[DFT-r2SCAN] IrNi4Mn [Cmmm, #65]: permittivity at 633 nm (ε1) = -8.5, permittivity at 633 nm (ε2) = 30
[r2SCAN+rVV10] Sn4PTe2Se [P2/m, #10]: permittivity at 633 nm (ε1) = -14, permittivity at 633 nm (ε2) = 53
[DFT-r2SCAN] La3Mg3Ni2 [C2/m]: permittivity at 633 nm (ε1) = -3.4, permittivity at 633 nm (ε2) = 18
[DFT-r2SCAN] GaPr2 [Pnma, #62]: permittivity at 633 nm (ε1) = 0.47, permittivity at 633 nm (ε2) = 24
[r2SCAN+U] Mn4Cu3YbO12 [Im-3, #204]: permittivity at 633 nm (ε1) = 6.9, permittivity at 633 nm (ε2) = 5.0
[r2SCAN+rVV10] Zn2EuSb2 [P-3m1, #164]: permittivity at 633 nm (ε1) = 19, permittivity at 633 nm (ε2) = 11
[DFT-r2SCAN] WNb2Ta5 [Pbam, #55]: permittivity at 633 nm (ε1) = -6.4, permittivity at 633 nm (ε2) = 24
[DFT-r2SCAN] TiAu4Al [Cmmm]: permittivity at 633 nm (ε1) = 2.3, permittivity at 633 nm (ε2) = 25
[DFT-r2SCAN] Ta4CoGe [P4/mcc]: permittivity at 633 nm (ε1) = 8.0, permittivity at 633 nm (ε2) = 24
[DFT-r2SCAN] Au4Sr2Ge3Si [P-4m2, #115]: permittivity at 633 nm (ε1) = -5.0, permittivity at 633 nm (ε2) = 12
[DFT-r2SCAN] NiNbSrAs2 [I-4m2, #119]: permittivity at 633 nm (ε1) = 12, permittivity at 633 nm (ε2) = 12
[r2SCAN+U] Nb2Ti2SrO6 [P4/mmm, #123]: permittivity at 633 nm (ε1) = 6.2, permittivity at 633 nm (ε2) = 12
[DFT-r2SCAN] Rh3La4Ge [Pmm2, #25]: permittivity at 633 nm (ε1) = 5.1, permittivity at 633 nm (ε2) = 26
[DFT-r2SCAN] LaZn3In [Cmme]: permittivity at 633 nm (ε1) = -2.2, permittivity at 633 nm (ε2) = 21
[r2SCAN+rVV10] rock-salt neodymium monotelluride: permittivity at 633 nm (ε1) = -1.3, permittivity at 633 nm (ε2) = 2.0
[DFT-r2SCAN] BiGa4Au3Ba2 [P-4m2, #115]: permittivity at 633 nm (ε1) = -3.8, permittivity at 633 nm (ε2) = 20
[DFT-r2SCAN] GaAuLa4O [Cmcm, #63]: permittivity at 633 nm (ε1) = -2.0, permittivity at 633 nm (ε2) = 17
[DFT-r2SCAN] WMo4Cr [P4/mmm]: permittivity at 633 nm (ε1) = 2.7, permittivity at 633 nm (ε2) = 30
[DFT-r2SCAN] Sr2Ir2Si2B [C2/m]: permittivity at 633 nm (ε1) = 5.2, permittivity at 633 nm (ε2) = 10
[DFT-r2SCAN] GaAgMg [Pmma, #51]: permittivity at 633 nm (ε1) = -19, permittivity at 633 nm (ε2) = 26
[DFT-r2SCAN] GaZn4Ir [C2/c, #15]: permittivity at 633 nm (ε1) = 7.1, permittivity at 633 nm (ε2) = 29
[DFT-r2SCAN] NiRh2Pd2 [P-3m1]: permittivity at 633 nm (ε1) = -16, permittivity at 633 nm (ε2) = 32
[DFT-r2SCAN] NiPt2Ge [Fmmm, #69]: permittivity at 633 nm (ε1) = 0.22, permittivity at 633 nm (ε2) = 31
[DFT-r2SCAN] ZnIrCa2 [Amm2, #38]: permittivity at 633 nm (ε1) = -5.7, permittivity at 633 nm (ε2) = 15